First-principles data

We ran r2SCAN+rVV10 shifted to the HSE06 gap on HgNa4As2 (No. 166) and found that its static index of refraction (electronic only) is 2.55, its clamped-ion dielectric permittivity ε(∞) is 6.50, its refractive index at a wavelength of 589 nm is 3.10, its long-wavelength birefringence is 0.873, its birefringence at 589 nm is 1.508 and its absorption threshold for vertical transitions at α = 1 μm⁻¹ is 1.85 eV.
We ran r2SCAN+rVV10 shifted to the HSE06 gap on C13H14BrNO3S (No. 2) and found that its static index of refraction (electronic only) is 1.76, its clamped-ion dielectric permittivity ε(∞) is 3.10, its refractive index at a wavelength of 589 nm is 1.80, its long-wavelength birefringence is 0.284, its birefringence at 589 nm is 0.318 and its Abbe number is 27.
We ran r2SCAN shifted to the HSE06 gap on K2Cs2TeO5 (No. 136) and found that its static index of refraction (electronic only) is 1.72, its clamped-ion dielectric permittivity ε(∞) is 2.97, its refractive index at a wavelength of 589 nm is 1.75, its long-wavelength birefringence is 0.018, its birefringence at 589 nm is 0.022 and its Abbe number is 39.
We ran r2SCAN+rVV10 shifted to the HSE06 gap on LiH7S4O16 (No. 1) and found that its static index of refraction (electronic only) is 1.56, its clamped-ion dielectric permittivity ε(∞) is 2.44, its refractive index at a wavelength of 589 nm is 1.57, its long-wavelength birefringence is 0.066, its birefringence at 589 nm is 0.068 and its Abbe number is 90.
We ran r2SCAN shifted to the HSE06 gap on LuNpO4 (R-3m) and found that its static index of refraction (electronic only) is 2.27, its clamped-ion dielectric permittivity ε(∞) is 5.13, its refractive index at a wavelength of 589 nm is 2.37, its long-wavelength birefringence is 0.096, its birefringence at 589 nm is 0.077 and its absorption threshold for vertical transitions at α = 1 μm⁻¹ is 2.77 eV.
When SnBaAs2 (No. 122) is calculated with r2SCAN+rVV10 shifted to the HSE06 gap, the static index of refraction (electronic only) is 3.29, the clamped-ion dielectric permittivity ε(∞) is 10.8, the refractive index at a wavelength of 589 nm is 4.21, the long-wavelength birefringence is 0.406, the birefringence at 589 nm is 0.625 and the absorption threshold for vertical transitions at α = 1 μm⁻¹ is 1.18 eV.
We ran r2SCAN+rVV10 shifted to the HSE06 gap on SrGa2I6 (R3) and found that its static index of refraction (electronic only) is 2.07, its clamped-ion dielectric permittivity ε(∞) is 4.30, its refractive index at a wavelength of 589 nm is 2.17, its long-wavelength birefringence is 0.053, its birefringence at 589 nm is 0.031 and its Abbe number is 14.
When Pt(NH3)2(OH)Cl·H2O (No. 14) is calculated with r2SCAN+rVV10 shifted to the HSE06 gap, the static index of refraction (electronic only) is 1.72, the clamped-ion dielectric permittivity ε(∞) is 2.94, the refractive index at a wavelength of 589 nm is 1.74, the long-wavelength birefringence is 0.079, the birefringence at 589 nm is 0.088 and the Abbe number is 42.
When ZrK2Cl4F2 (No. 12) is calculated with r2SCAN+rVV10 shifted to the HSE06 gap, the static index of refraction (electronic only) is 1.68, the clamped-ion dielectric permittivity ε(∞) is 2.82, the refractive index at a wavelength of 589 nm is 1.71, the long-wavelength birefringence is 0.097, the birefringence at 589 nm is 0.112 and the Abbe number is 36.
We ran r2SCAN+rVV10 shifted to the HSE06 gap on C13H22O2 (Cc) and found that its static index of refraction (electronic only) is 1.65, its clamped-ion dielectric permittivity ε(∞) is 2.72, its refractive index at a wavelength of 589 nm is 1.67, its long-wavelength birefringence is 0.091, its birefringence at 589 nm is 0.108 and its Abbe number is 39.
We ran r2SCAN shifted to the HSE06 gap on Pb2Zn3P2O14Te2 (No. 14) and found that its static index of refraction (electronic only) is 1.95, its clamped-ion dielectric permittivity ε(∞) is 3.79, its refractive index at a wavelength of 589 nm is 1.99, its long-wavelength birefringence is 0.079, its birefringence at 589 nm is 0.088 and its Abbe number is 32.
We ran r2SCAN shifted to the HSE06 gap on Li2PbCdF8 (Cmmm) and found that its static index of refraction (electronic only) is 1.54, its clamped-ion dielectric permittivity ε(∞) is 2.38, its refractive index at a wavelength of 589 nm is 1.56, its long-wavelength birefringence is 0.068, its birefringence at 589 nm is 0.073 and its Abbe number is 40.
We ran r2SCAN+rVV10 shifted to the HSE06 gap on C12H14CoN4O6 (No. 2) and found that its static index of refraction (electronic only) is 1.73, its clamped-ion dielectric permittivity ε(∞) is 3.00, its refractive index at a wavelength of 589 nm is 1.78, its long-wavelength birefringence is 0.389, its birefringence at 589 nm is 0.440 and its Abbe number is 19.
When BeNa2H4 (No. 62) is calculated with r2SCAN shifted to the HSE06 gap, the static index of refraction (electronic only) is 1.66, the clamped-ion dielectric permittivity ε(∞) is 2.77, the refractive index at a wavelength of 589 nm is 1.70, the long-wavelength birefringence is 0.012, the birefringence at 589 nm is 0.013 and the Abbe number is 29.
When Ba2Sb2O7 (No. 74) is calculated with r2SCAN shifted to the HSE06 gap, the static index of refraction (electronic only) is 1.93, the clamped-ion dielectric permittivity ε(∞) is 3.73, the refractive index at a wavelength of 589 nm is 1.97, the long-wavelength birefringence is 0.021, the birefringence at 589 nm is 0.022 and the Abbe number is 31.
We ran r2SCAN shifted to the HSE06 gap on HfCuNaS3 (No. 63) and found that its static index of refraction (electronic only) is 2.65, its clamped-ion dielectric permittivity ε(∞) is 7.03, its refractive index at a wavelength of 589 nm is 2.92, its long-wavelength birefringence is 0.332, its birefringence at 589 nm is 0.342 and its absorption threshold for vertical transitions at α = 1 μm⁻¹ is 1.65 eV.